Simulation summary

* free-standing (0001) film of 4 cation layers cut from hexagonal (P-3m1) La2O3, 2×2 slab supercell, top and bottom each binding 1 NH3 per 53 Å² cell, (hkl) in the 3.9 × 3.9 × 6.1 Å setting: r2SCAN+rVV10 (remark: not checked against measurements) mean Bader charge of the cations in cation layer 1, counted inward from the surface and averaged over the two faces 2.08 e, mean Bader charge of the cations in cation layer 2, counted inward from the surface and averaged over the two faces 2.08 e
* substrate-free Hf0.5Zr0.5O2 film 8 cation layers thick, cut parallel to the (011) plane of the monoclinic P21/c crystal, hafnium and zirconium occupying alternate planes, 3 HCl added to each face of the 38 Å² cell: r2SCAN+rVV10 (remark: not checked against measurements; some molecules are loosely bound and turn easily; sensitive to the arrangement of H) layer-averaged cation Bader charge (cation layer 1, numbered from the side with the higher vacuum level) 2.62 e, layer-averaged cation Bader charge (cation layer 2, numbered from the side with the higher vacuum level) 2.67 e, layer-averaged cation Bader charge (cation layer 3, numbered from the side with the higher vacuum level) 2.66 e, layer-averaged cation Bader charge (cation layer 4, numbered from the side with the higher vacuum level) 2.66 e, layer-averaged cation Bader charge (cation layer 5, numbered from the side with the higher vacuum level) 2.66 e, layer-averaged cation Bader charge (cation layer 6, numbered from the side with the higher vacuum level) 2.66 e
* a free-standing (011) film of 8 cation layers cut from polar orthorhombic (Pca21) ZrO2, polar axis c, at -3% biaxial strain, bare: r2SCAN+rVV10 (remark: not checked against measurements; it may have no barrier to the lower form; only metastable) cation Bader charge averaged over cation layer 1 (layer 1 at the positive polar face) 2.58 e, cation Bader charge averaged over cation layer 2 (layer 1 at the positive polar face) 2.64 e, cation Bader charge averaged over cation layer 3 (layer 1 at the positive polar face) 2.67 e, cation Bader charge averaged over cation layer 4 (layer 1 at the positive polar face) 2.68 e, cation Bader charge averaged over cation layer 5 (layer 1 at the positive polar face) 2.68 e, cation Bader charge averaged over cation layer 6 (layer 1 at the positive polar face) 2.68 e